DFT results

Calculations on Si substituting for Al paired with C substituting for N at the 180° domain wall on (11-20) in wurtzite AlN (the armchair inversion boundary, charge 0, defect at (0.333, 0.667, 0) and (0.333, 0.667, -0.5) of the non-polar parent's cell, one defect per 107 Å² of wall) with r2SCAN+rVV10 yield a shortest bond of C (in its preferred domain) of 1.79 Å and a Bader charge of C (in its preferred domain) of -3.05 e.